MACE-MPA-0 (machine-learned potential) gives Ni6Ge2Si (P-62m) a polycrystalline shear modulus in the Voigt-Reuss-Hill approximation of 64.38 GPa, a modulus of elasticity (Hill average) of 172.6 GPa, an elastic modulus C11 of 286.6 GPa, an elastic modulus C12 of 146.4 GPa, an elastic modulus C13 of 155.4 GPa and an elastic modulus C33 of 183.6 GPa.
EAM (force field) predicts that Ti4Ag (I4/mmm) has a polycrystalline shear modulus in the Voigt-Reuss-Hill approximation of 31.56 GPa, a modulus of elasticity (Hill average) of 85.49 GPa, an elastic modulus C11 of 158.9 GPa, an elastic modulus C12 of 47.91 GPa, an elastic modulus C13 of 86.54 GPa and an elastic modulus C33 of 120.0 GPa.
PET-MAD-S 1.6 (machine-learned potential) predicts that Cs2AuBr (Fm-3m) has a polycrystalline shear modulus in the Voigt-Reuss-Hill approximation of 8.25 GPa, a modulus of elasticity (Hill average) of 20.63 GPa, an elastic modulus C11 of 26.44 GPa, an elastic modulus C12 of 7.44 GPa, an elastic modulus C44 of 7.51 GPa and a ν (Hill average) of 0.250.
r2SCAN gives B2AsBi (P-4m2) a polycrystalline shear modulus in the Voigt-Reuss-Hill approximation of 91.63 GPa, a modulus of elasticity (Hill average) of 213.3 GPa, an elastic modulus C11 of 241.8 GPa, an elastic modulus C12 of 17.16 GPa and an elastic modulus C13 of 56.10 GPa.
PET-MAD-S 1.6 (machine-learned potential) predicts that MgCdZnSe3 (Imm2) has a polycrystalline shear modulus in the Voigt-Reuss-Hill approximation of 20.46 GPa, a modulus of elasticity (Hill average) of 54.25 GPa, a ν (Hill average) of 0.326, a longitudinal sound speed in the polycrystalline material of 4.104 km s⁻¹, a transverse acoustic velocity vT in polycrystalline form of 2.086 km s⁻¹ and a θD from elastic constants of 235.4 K.
SevenNet-l3i5 (machine-learned potential) predicts that Zr6RuIn2 (P-62m) has a polycrystalline shear modulus in the Voigt-Reuss-Hill approximation of 12.14 GPa, a modulus of elasticity (Hill average) of 34.88 GPa, an elastic modulus C11 of 107.1 GPa, an elastic modulus C12 of 94.69 GPa, an elastic modulus C13 of 83.05 GPa and an elastic modulus C33 of 101.1 GPa.
MACE-MPA-0 (machine-learned potential) gives MgCu2SiSe4 (I-42m) a polycrystalline shear modulus in the Voigt-Reuss-Hill approximation of 20.60 GPa, a modulus of elasticity (Hill average) of 55.44 GPa, an elastic modulus C11 of 81.01 GPa, an elastic modulus C12 of 54.38 GPa, an elastic modulus C13 of 50.47 GPa and an elastic modulus C33 of 69.48 GPa.
PET-OMAD-S (machine-learned potential) gives Ba2AlNbO6 (Fm-3m) a polycrystalline shear modulus in the Voigt-Reuss-Hill approximation of 96.29 GPa, a modulus of elasticity (Hill average) of 241.6 GPa, an elastic modulus C11 of 257.2 GPa, an elastic modulus C12 of 117.6 GPa, an elastic modulus C44 of 119.4 GPa and a highest Gamma-point phonon wavenumber of the calculated cell of 746.9 cm^-1.